With GGA-PBEsol, we obtain for the band of the skeletal bend at CH bonded to two C and Hf (mixed with the bend of CH bonded to two C and Hf; skeletal bend at Hf bonded to five C, N and two O; the higher in wavenumber of 2 such; 2 modes per cell) at the reacting site before the step O-Hf(C5H5)(NMe2)(OH)* + H2O → O-Hf(C5H5)(OH)2* + HNMe2 (earlier: HfCp(NMe2)3 binds at O-H and loses NMe2 as HNMe2, then H2O replaces the grafted group's NMe2 with OH, releasing HNMe2) on (101) surface of α-cristobalite SiO2 with 4.9 Q³ silanols/nm² (cell covering 1.6 square nanometres) (remark: not checked against measurements) an infrared band strength per cell for out-of-plane polarisation of 0.0 km/mol.